Q: What does TASK on r2SCAN geometries give for AlP (F-43m) at 6.25% Sn occupancy of the Al site (1.5×10²¹ Sn atoms per cm³) (periodic neutral impurities, r2SCAN lattice of the undoped host, spin-orbit coupling neglected) (remark: the same calculation in HSE06 missed its lab check)?
A: The rigid-band conductivity effective mass of the pure host at the same free-electron density is 0.439 m_0 and the bare plasma frequency ω_p of the pristine host under rigid-band n-type doping to the same carrier density is 2.19 eV.

Task: estimate the RPBE//rev-vdW-DF2 result for NH3(ads) on Mo(321) precovered with cyclopentadienyl (Cp) groups at 2.4 per nm² (in-plane cell area 1.67 nm²) (remark: the same calculation in rev-vdW-DF2 missed its lab check on clean surfaces; the layer has a lower arrangement that the search missed).
Answer: adsorption energy E_ads (negative = bound) -0.03 eV

Task: estimate the RPBE result for F diffusion along the coincidence interface of Cu(111) with Si-terminated 3C-SiC(111) (matched at 13:9 surface cells, rotated by 13.9°, SiC strained by -1.4% and -1.4%) (remark: the same calculation in r2SCAN missed its lab check; an idealized interface).
Answer: Q = E_f + E_m along [-101] (E_f = 0 if no defect must form) 2.41 eV, Q = E_f + E_m along [1-21] (E_f = 0 if no defect must form) 2.41 eV, activation energy difference relative to bulk diffusion, along the easiest direction 1.37 eV and difference between grain-boundary and bulk activation energies plus segregation energy (lowest-barrier direction) -0.88 eV

Task: estimate the LAK with a full core hole on r2SCAN geometries result for an O atom (of a hydroxyl; neighbours In at 2.12 Å (which has 5 O), In at 2.21 Å (6 O); H at 0.993 Å; 0.99 Å from the defect) at interstitial H (charge +1; as a hydroxyl; nearest metals In at 2.6 Å, In at 2.7 Å, In at 2.8 Å, In at 2.9 Å and In at 3.1 Å) in amorphous indium zinc oxide with an atomic In:Zn ratio of 5:1 (remark: such values missed their lab check; a learned potential made the glass).
Answer: O K-edge absorption onset shift relative to the same atom without the defect 1.93 eV and O K-edge XAS centroid shift vs. the same atom in the defect-free structure 1.07 eV

Q: What does r2SCAN give for Pca21-phase ZrO2 doped with 6.25% Al and 3.12% Si (cation-site basis) and containing 1.56% compensating O vacancies (O-site basis) (cell relaxed to zero stress, single Zr29Al2SiO63 SQS, lowest-energy polarization inversion path found with no imposed uniformity, 32 f.u.) (remark: not checked against measurements; the polar phase is strongly distorted)?
A: The polarization switching barrier is 77.7 meV per formula unit.

Q: What does RPBE give for a single Mo adatom on Cu(111) with 0.25 ML Cr substituted into the top layer (remark: the same calculation in r2SCAN+rVV10 missed its lab check on metal adatoms; functionals disagree on its spin; the added element's arrangement is assumed)?
A: The ΔE_ads from the free atom (negative = exothermic) is -3.301 eV.

Q: What does PBEsol (partly with r2SCAN force constants) + T-matrix and Boltzmann transport give for Co on In's site in bixbyite In2O3 (space group Ia-3) (S6-symmetric In site, charge +1, 1 unpaired electron, no free-carrier scattering, 1e20 defects/cm³) (remark: the same calculation in r2SCAN missed its lab check on dopants that give free carriers; the defect's scattering is probably a little low; leaves out scattering by the defect's spin or reorientation; the change in the bonds probably reaches beyond the atoms calculated; sensitive to a small gap between the defect's levels)?
A: The lattice thermal conductivity (T = 300 K, boundary mean free path Λ_b = 20 nm) is 3.38 W/m·K, the lattice thermal conductivity (T = 300 K, boundary mean free path Λ_b = 100 nm) is 5.64 W/m·K and the lattice thermal conductivity (T = 300 K, boundary mean free path Λ_b = 1000 nm) is 9.54 W/m·K.

Task: estimate the r2SCAN result for a Ga atom (bonded to 5 O at 1.89 to 2.16 Å) (the higher in coupling of 2 such) in Ga2O3 in the amorphous phase (sample 6, generated by quenching, no defect introduced) (remark: such values missed their lab check; a learned potential made the glass).
Answer: ⁷¹Ga quadrupolar coupling constant C_Q 20.0 MHz and asymmetry η_Q of the quadrupole coupling tensor 0.37

Q: What does PBEsol give for Si self-diffusion along the Σ19 (331)[1-10] symmetric tilt grain boundary in diamond-cubic Si (q = 0 e) (remark: not checked against measurements; a filled level lies in the conduction band, so the defect's own charge may not be the cell's)?
A: The Q = E_f + E_m along [1-10] (E_f = 0 if no defect must form) is 2.34 eV.

Q: What does TASK give for an O vacancy with added NH near the interface of amorphous SiO2 on amorphous InGaZnO4 (2.2 angstroms inside the InGaZnO4 (amorphous) from interface 1) (remark: one site in one model; a metastable level in HSE06; the glass itself may hold the carrier; the passivant doesn't stay bonded at the defect; the defect moves or rebonds away from this site; includes a wider rearrangement of the stack; the same calculation in HSE06 missed its lab check)?
A: The thermodynamic transition level ε(+3/+2) relative to the valence band maximum of amorphous InGaZnO4 is 0.87 eV.

Task: estimate the RPBE//rev-vdW-DF2 result for the reaction Ni(tmeda)Cl2* → Ni(CH3N(CH3)CH2CHN(CH3)CH3)Cl2* + H* on Ni/Si-terminated NiSi(010) (axes b < a < c) (tmeda: tetramethylethylenediamine) (remark: this method puts whole depositions too far uphill; may be bound too weakly, as this method favours another spin; may include a sideways shift of the top layer, which this method favours).
Answer: reaction energy for separately adsorbed reactants and products 0.53 eV

Q: What does HSE06-D3(BJ) on r2SCAN+rVV10 geometries give for a bilayer of GaSe-type Ga2SSe (S-Ga-Ga-Se from the bottom) on GaSe-type Ga2SSe (Se-Ga-Ga-S from the bottom) midway between AbbA BaaB and AbbA CbbC stacking (atomic planes listed from the bottom, A/B/C for anions and a/b/c for cations) (remark: not checked against measurements; sensitive to the layer spacing, which this method didn't relax)?
A: The energy difference from the AbbA BaaB stacking is 18.01 meV per unit cell.